First-principles data

crystal	space group	theory	remark	mixing enthalpy with respect to P4/mmm Mg2CeSi2 and P4/mmm Mg2NdSi2 [meV per atom]
Mg4CeNdSi4	I4/mmm	DFT (PBEsol)	doubtful	-0.386